Computed values

Q: What does r²SCAN give for P2 Pd2 Rh5 Sc3 in I4/mmm?
A: The mean Bader charge (Sc) is 1.66 e, the mean Bader charge (Rh) is -0.55 e, the mean Bader charge (Pd) is -0.72 e and the mean Bader charge (P) is -0.39 e.

Q: What does r²SCAN give for HfFe4B2 in P42/mnm?
A: The site moments (Hf) is -0.18 μB, the site moments (Fe) is 2.27 μB and the site moments (B) is -0.13 μB.